Crystal; Space group; Case; Theory; Remark; Result
Hf; P63/mmc; Au migration by the vacancy mechanism, on Hf's site, paired with a vacancy of Hf; PBEsol on r²SCAN geometries; the same calculation in r2SCAN missed its lab check on differences between solutes; "activation energy for diffusion including vacancy formation, thermal equilibrium vacancies 3.08 eV; Q at fixed vacancy concentration 0.73 eV"
tungsten carbide; P6̄m2, No. 187; vacancy-mediated Au diffusion, substitutional on the C site, paired with a C vacancy, chemical potentials limited by the elemental phases or spontaneous vacancy formation, competing compounds neglected; r2SCAN; "this method missed its lab check; an upper bound; diffusion in real samples may be far faster"; "Q with thermal equilibrium vacancies (W-rich limit) 5.47 eV; Q with thermal equilibrium vacancies (C-rich limit) 5.94 eV"
ruthenium aluminide; Pm3̄m, No. 221; vacancy-mediated Ge diffusion, Ge_Ru + V_Ru start, lowest-energy pair with Ge on the Al site, rich limits from the elemental phases or spontaneous vacancy formation, competing phases ignored; PBEsol on r²SCAN geometries; "the same calculation in r2SCAN missed its lab check; an upper bound; diffusion in real samples may be far faster"; "Q with thermal equilibrium vacancies (Ru-rich limit) 3.55 eV; Q with thermal equilibrium vacancies (Al-rich limit) 2.30 eV"
hafnium mononitride; Fm3̄m, No. 225; vacancy-mediated K diffusion, substitutional on the Hf site, paired with a Hf vacancy, chemical potentials limited by the elemental phases or spontaneous vacancy formation, competing compounds neglected; r2SCAN; "this method missed its lab check; diffusion in real samples may be far faster"; "Q with thermal equilibrium vacancies (Hf-rich limit) 5.33 eV; Q with thermal equilibrium vacancies (N-rich limit) 4.44 eV"
Au; Fm-3m; Sb migration by the vacancy mechanism, on Au's site, paired with a vacancy of Au; PBEsol on r²SCAN geometries; the same calculation in r2SCAN missed its lab check on differences between solutes; "activation energy for diffusion including vacancy formation, thermal equilibrium vacancies 1.19 eV; Q at fixed vacancy concentration 0.53 eV"
MoSi2; I4/mmm; Pd migration by the vacancy mechanism, on Si's site, paired with a vacancy of Si, rich limits set by the pure elements or spontaneous vacancies, ignoring other compounds; PBEsol on r²SCAN geometries; "the same calculation in r2SCAN missed its lab check; may not be converged with the cell's size; an upper bound; diffusion in real samples may be far faster"; "Q with thermal equilibrium vacancies (Mo-rich limit) 2.53 eV; Q with thermal equilibrium vacancies (Si-rich limit) 3.43 eV"
molybdenum phosphide; P6̄m2, No. 187; vacancy-mediated vanadium diffusion, substitutional on the Mo site, paired with a Mo vacancy, chemical potentials limited by the elemental phases or spontaneous vacancy formation, competing compounds neglected; optB86b-vdW on r²SCAN geometries; "the same calculation in r2SCAN missed its lab check; diffusion in real samples may be far faster"; "Q with thermal equilibrium vacancies (Mo-rich limit) 6.18 eV; Q with thermal equilibrium vacancies (P-rich limit) 4.81 eV"
TiB2; P6/mmm; Ca migration by the vacancy mechanism, on Ti's site, paired with a vacancy of Ti, rich limits set by the pure elements or spontaneous vacancies, ignoring other compounds; PBEsol on r²SCAN geometries; "the same calculation in r2SCAN missed its lab check; may not be converged with the cell's size; diffusion in real samples may be far faster"; "Q with thermal equilibrium vacancies (Ti-rich limit) 11.80 eV; Q with thermal equilibrium vacancies (B-rich limit) 8.41 eV"